| formula | space group | functional | result |
|---|---|---|---|
| Sr8Bi4H2O | I4/mmm | r²SCAN+rVV10 | number of 1s electrons per hydrogen atom in filled states 1.7; H 1s-band center vs. VBM (occupied states) -3.87 eV |
| Cs4La3PaS8 | R-3m | r²SCAN+rVV10 | number of 5f electrons per protactinium atom in filled states 1.9; occupied Pa 5f band center relative to the Fermi level -1.57 eV; number of 3p electrons per sulfur atom in filled states 4.8; occupied S 3p band center relative to the Fermi level -3.97 eV |
| HfIr | Cmcm | r2SCAN | number of 5d electrons per hafnium atom in filled states 2.9; occupied Hf 5d band center relative to the Fermi level -3.25 eV; number of 5d electrons per iridium atom in filled states 8.0; occupied Ir 5d band center relative to the Fermi level -3.30 eV |
| Ce(HPO3)2 | P-3m1 | r²SCAN+rVV10 | number of 5d electrons per cerium atom in filled states 1.4; Ce 5d-band center vs. VBM (occupied states) -3.52 eV; number of 4f electrons per cerium atom in filled states 0.8; Ce 4f-band center vs. VBM (occupied states) -1.92 eV; number of 1s electrons per hydrogen atom in filled states 1.0; H 1s-band center vs. VBM (occupied states) -3.69 eV |
| Mg2TiO4 (dimagnesium titanate) | C2 | r2SCAN | number of 3d electrons per titanium atom in filled states 1.9; Ti 3d-band center vs. VBM (occupied states) -2.81 eV; number of 2p electrons per oxygen atom in filled states 5.2; O 2p-band center vs. VBM (occupied states) -1.82 eV |
| La2Ni4Ge3P | P4mm | r2SCAN | number of 5d electrons per lanthanum atom in filled states 2.3; occupied La 5d band center relative to the Fermi level -2.84 eV; number of 4f electrons per lanthanum atom in filled states 0.2; occupied La 4f band center relative to the Fermi level -2.10 eV; number of 3d electrons per nickel atom in filled states 8.9; occupied Ni 3d band center relative to the Fermi level -1.98 eV |
| RhRuNbO6 | P-31c | r2SCAN | number of 2p electrons per oxygen atom in filled states 4.8; occupied O 2p band center relative to the Fermi level -4.69 eV |
| SrAg3Co4O12 | Im-3 | r²SCAN+U | number of 4d electrons per silver atom in filled states 9.1; occupied Ag 4d band center relative to the Fermi level -4.05 eV; number of 3d electrons per cobalt atom in filled states 7.0; occupied Co 3d band center relative to the Fermi level -3.59 eV; number of 2p electrons per oxygen atom in filled states 5.0; occupied O 2p band center relative to the Fermi level -3.26 eV |